{"formula": "Bi1 Br4 Se2", "sg": "P-1", "xc": "r2SCAN+rVV10", "shortest Se–Se distance [angstrom]": 2.31, "shortest Bi–Br bond length [angstrom]": 2.78}
{"formula": "K4 Mn1 Te8 Y3", "sg": "R-3m", "xc": "r2SCAN+rVV10", "shortest Mn–Te bond length [angstrom]": 2.94, "shortest Y–Te bond length [angstrom]": 3.08, "shortest K–Te bond length [angstrom]": 3.44}
{"formula": "Bi1 Mg14 Zn1", "sg": "P-6m2", "xc": "r2SCAN meta-GGA", "shortest Mg–Mg distance [angstrom]": 3.07, "shortest Mg–Zn bond length [angstrom]": 3.07, "shortest Mg–Bi bond length [angstrom]": 3.17}
{"formula": "Y2 Zn6 Zr1", "sg": "P6/mmm", "xc": "r2SCAN meta-GGA", "shortest Zn–Zn distance [angstrom]": 2.49, "shortest Zr–Zn bond length [angstrom]": 3.01, "shortest Y–Zn bond length [angstrom]": 3.06}
{"formula": "Ir1 Sr4 Zn3", "sg": "Pmm2", "xc": "r2SCAN meta-GGA", "shortest Ir–Zn bond length [angstrom]": 2.51, "shortest Zn–Zn distance [angstrom]": 2.56, "shortest Sr–Ir bond length [angstrom]": 3.08, "shortest Sr–Zn bond length [angstrom]": 3.14}
{"formula": "Sc3Mg3PdAu2", "sg": "P-62m", "xc": "r2SCAN meta-GGA", "shortest Mg–Pd bond length [angstrom]": 2.65, "shortest Mg–Au bond length [angstrom]": 2.79, "shortest Sc–Au bond length [angstrom]": 2.93}
{"formula": "SrP5", "sg": "P21/m", "xc": "r2SCAN meta-GGA", "shortest P–P distance [angstrom]": 2.13, "shortest Sr–P bond length [angstrom]": 3.05}
{"formula": "NaCmNb4O12", "sg": "I4/mmm", "xc": "r2SCAN meta-GGA", "shortest Nb–O bond length [angstrom]": 1.92, "shortest Cm–O bond length [angstrom]": 2.62, "shortest Na–O bond length [angstrom]": 2.70}
{"formula": "Cu2Au2Ge", "sg": "C2/m", "xc": "r2SCAN meta-GGA", "shortest Cu–Ge bond length [angstrom]": 2.52, "shortest Au–Ge bond length [angstrom]": 2.68}
{"formula": "Ge1 Li2 Mo1 N4", "sg": "I-4", "xc": "r2SCAN meta-GGA", "shortest Ge–N bond length [angstrom]": 1.85, "shortest Mo–N bond length [angstrom]": 1.85, "shortest Li–N bond length [angstrom]": 2.10}
{"formula": "Nb1 O12 Pa3 Tl4", "sg": "Im-3m", "xc": "r2SCAN meta-GGA", "shortest Nb–O bond length [angstrom]": 2.04, "shortest Pa–O bond length [angstrom]": 2.15, "shortest Tl–O bond length [angstrom]": 3.04}
{"formula": "C18H8F16I2N4", "sg": "P-1", "xc": "r2SCAN+rVV10", "shortest C–H bond length [angstrom]": 1.08, "shortest N–N distance [angstrom]": 1.25, "shortest C–N bond length [angstrom]": 1.33, "shortest C–F bond length [angstrom]": 1.34, "shortest C–C distance [angstrom]": 1.38, "shortest C–I bond length [angstrom]": 2.19}